Si on Ga's site with added H near the interface of Al2SiO5 on GaN(0001) (3.5 Å into the GaN from interface 1, the Ga face, (0001), of GaN against Al2SiO5) was studied in HSE06 hybrid DFT (remark: one site in one model; not checked against measurements), where its energy gained by moving H from an interstitial site 5.1 Å into GaN to the bound site, E_F at the conduction-band edge of GaN equals 0.55 eV.